* AsH⁺ + O + 2e⁻ channel in electron ionization of gaseous As(O)H: B2GP-PLYP-D3(BJ)//ωB97X-D3(BJ) (remark: not checked against measurements) thermochemical threshold energy at 0 K 14.09 eV
* a Si vacancy near the interface of pseudomorphic Si0.75Ge0.25 on Si(001), 2.0 Å into the Si from interface 1, at a site bonded to 4 Si: HSE06 hybrid DFT (remark: one site in one model; a nearby site is lower; a lower state of another sort isn't counted; this method missed its lab check) transition level above valence band of Si0.75Ge0.25 (0/-1) 0.45 eV, transition level below conduction band of Si0.75Ge0.25 (0/-1) 0.46 eV, transition level above valence band of Si (0/-1) 0.72 eV, transition level below conduction band of Si (0/-1) 0.41 eV, transition level above valence band of Si0.75Ge0.25 (-1/-2) 0.61 eV, transition level below conduction band of Si0.75Ge0.25 (-1/-2) 0.30 eV
* gaseous GeH3, name: germyl radical: binary-encounter-Bethe (BEB) theory on Hartree-Fock orbitals with an ωB97M-V threshold (remark: not checked against measurements) total electron-impact ionization cross section at 10 eV 0.213 Å², total electron-impact ionization cross section at 12 eV 0.517 Å², total electron-impact ionization cross section at 15 eV 1.31 Å², total electron-impact ionization cross section at 20 eV 2.61 Å², total electron-impact ionization cross section at 30 eV 4.21 Å², total electron-impact ionization cross section at 50 eV 5.05 Å²
* gaseous [InH3]2, name: indium trihydride dimer: ωB97M-V without VV10//ωB97X-D3(BJ) (remark: not checked against measurements) mean static electronic polarizability 12.1 Å³
* amorphous HfO2 with 6.7 OH per nm², N atom (in C11H24HfN3; bonded to H, 2 C and Hf; donating an H bond to O) of reacted HfCp(NMe2)3 (split into C9H17HfN2 (on O) and C2H7N (with H from the slab, with no bond to the surface)), coverage 0.84 per nm²: PBEsol ΔSCF on r2SCAN+rVV10 geometries (remark: not checked against measurements; one small patch, and a learned potential made the glass; other products may be lower) core-level N 1s binding-energy shift (relative to N bonded to 2 C and Hf in gaseous HfCp(NMe2)3) 0.34 eV
* Ru(0001) (clean surface), (1-ethyl-1,4-cyclohexadiene)(ethylbenzene)ruthenium adsorbed on a full inhibitor layer of (dimethylamino)trimethylsilane (bound by SiMe3(NMe2) → SiC5H14N* + ½ H2; 1.9 per nm²), less one molecule per cell,, 1.57 nm² slab cell, gas phase at 10 Pa: transition-state theory on optB88-vdW//r2SCAN+rVV10 (remark: not checked against measurements; with estimated vibrations) log10 of the equilibrium fractional coverage by the intact molecule, ignoring reactions (250 °C) -0.8
* H2O adsorbed on bare NiAl(110), coverage 1.08 per nm², intact: r2SCAN+rVV10 deformation energy of the surface 0.05 eV, deformation energy of the adsorbate 0.02 eV, interaction energy of the deformed adsorbate and surface -0.71 eV, nonlocal dispersion term of the adsorption energy -0.12 eV, zero-point energy change on adsorption 0.08 eV, highest harmonic wavenumber of the adsorbate 3724 cm-1
* a regular Hf-O bond near the interface of amorphous HfO2 on amorphous In3GaZn2O8, 1.7 Å into the amorphous HfO2 from interface 1, total charge 0, reaction: among the atoms of Hf-O + H2, a step that breaks Zn-O and H-H and forms In-H, Zn-O and O-H: HSE06 + transition-state theory with a kT/h prefactor (remark: one path at one site in one model; a more direct path may be much lower; not checked against measurements) log10 of the zero-point-corrected forward rate per second (at 125 °C) 8.6, log10 of the zero-point-corrected forward rate per second (at 400 °C) 10.6, log10 of the zero-point-corrected reverse rate per second (at 125 °C) 6.5, log10 of the zero-point-corrected reverse rate per second (at 400 °C) 9.3